First-principles data

* orthorhombic zirconium disilicide in No. 63, Cd_i diffusion, c < a < b setting: r2SCAN Bader charge of Cd (at the transition state) -0.38 e, magnetic moment of Cd (at the transition state) 0 μB, relaxation volume (at the transition state) 26.2 Å³, shortest Cd-Si distance (at the transition state) 2.40 Å, shortest Cd-Zr distance (at the transition state) 2.88 Å